First-principles data

| Compound | System | Theory | Remark | XPS chemical shift ΔE$_{b}$ of the In 3d level relative to its mean in the defect-free film [eV] |
|---|---|---|---|---|
| amorphous In-Ga-Zn-O (In:Ga:Zn = 3:2:1) | In atom (with a share of the trapped electrons; neighbours O at 2.16, 2.22, 2.22 and 2.29 Å; nearest metal Zn at 3.01 Å; 1.89 Å from the defect) at an O vacancy (charge 0; the missing O was bonded to 3 In and 1 Zn; nearest metals In at 1.9 Å, Zn at 1.9 Å, In at 2.1 Å, In at 3.2 Å and Zn at 3.5 Å) | r2SCAN ΔSCF | not checked against measurements; a learned potential made the glass; it may ionize in a larger cell | -0.57 |
| amorphous In-Zn oxide (In:Zn = 2:1) | In atom (neighbours O at 2.13, 2.16, 2.18, 2.21 and 2.61 Å; H at 1.81 Å; nearest metal In at 3.24 Å; 1.81 Å from the defect) at interstitial H (charge -1; as H on metal; nearest metals In at 1.8 Å, In at 1.9 Å, In at 3.0 Å, In at 3.4 Å and Zn at 3.7 Å) | r2SCAN ΔSCF | not checked against measurements; a learned potential made the glass; usually not the lowest form at this charge; includes a lasting rearrangement of the glass; without the cell's charged background, about 0.2 eV higher per unit of positive charge | 0.07 |
| amorphous In-Ga-Zn-O (In:Ga:Zn = 10:1:1) | In atom (with a share of the trapped electrons; neighbours O at 2.08, 2.15, 2.16 and 2.20 Å; nearest metal In at 2.96 Å; 2.75 Å from the defect) at an O vacancy (charge 0; the missing O was bonded to 3 In; nearest metals In at 2.1 Å, In at 2.2 Å, In at 2.8 Å, In at 3.6 Å and In at 3.6 Å) | HSE06 ΔSCF on r2SCAN geometries | not checked against measurements; a learned potential made the glass; it may ionize in a larger cell; includes a lasting rearrangement of the glass | -0.43 |
| amorphous In-Ga-Zn oxide (In:Ga:Zn = 1:4:1) | In atom (with a share of the trapped electrons; neighbours O at 2.25, 2.30, 2.31, 2.40 and 2.64 Å; nearest metal Zn at 3.27 Å; 2.5 Å from the defect) at an O vacancy holding one H (charge -1; as H on metal; the missing O was bonded to 1 In, 1 Ga and 1 Zn; nearest metals Zn at 2.2 Å, Ga at 2.2 Å, In at 2.5 Å, Ga at 2.8 Å and Zn at 3.1 Å) | LAK ΔSCF on r2SCAN geometries | not checked against measurements; a learned potential made the glass; it may ionize in a larger cell; metals trap two of the electrons, and in HSE06 such forms are almost never as stable as charge +1; without the cell's charged background, about 0.2 eV higher per unit of positive charge | -1.35 |
| amorphous In-Ga-Zn-O (In:Ga:Zn = 2:1:2) | In atom (neighbours O at 2.04, 2.07, 2.12, 2.28 and 2.45 Å; nearest metal In at 3.19 Å; 2.77 Å from the defect) at interstitial H (charge +1; as a hydroxyl; nearest metals Zn at 2.5 Å, Zn at 2.6 Å, In at 2.8 Å, In at 2.8 Å and In at 3.2 Å) | HSE06 ΔSCF on r2SCAN geometries | not checked against measurements; a learned potential made the glass; includes a lasting rearrangement of the glass; without the cell's charged background, about 0.2 eV higher per unit of positive charge | 0.69 |
| a-InGaO (In:Ga = 2:1) | In atom (neighbours O at 2.13, 2.16, 2.19 and 2.20 Å; H at 1.83 Å; nearest metal Ga at 3.04 Å; 1.82 Å from the defect) at an O vacancy holding one H (charge -1; as H on metal; the missing O was bonded to 4 In; nearest metals In at 2.0 Å, In at 2.2 Å, In at 2.4 Å, In at 2.6 Å and Ga at 3.4 Å) | r2SCAN ΔSCF | not checked against measurements; a learned potential made the glass; it may ionize in a larger cell; metals trap two of the electrons, and in HSE06 such forms are almost never as stable as charge +1; includes a lasting rearrangement of the glass; without the cell's charged background, about 0.2 eV higher per unit of positive charge | 0.59 |